Simulation summary

Formula & Space group & Theory & Remark & Result \\
\hline
ReCl$_6$ (rhenium(VI) chloride) & R$\bar{3}$, #148 & SCAN & doubtful: the run may have ended in a false, metastable or unconverged electronic or spin state & density of states within about 0.2 eV of the Fermi level 0.893 states/eV per atom; largest spin moment on one atom 0.000 μB \\
Nb$_2$LiNaO$_6$ & R3, #146 & DFT (PBE) & - & formation energy -2.57 eV/atom \\
W$_5$TaN$_6$ & C2/m, #12 & MACE-MPA-0 (machine-learned potential) & - & bulk modulus 479 GPa \\
IrRu3Si4 & Pm & PET-OMat-S (machine-learned potential) & - & volume 13.7 Å³/atom \\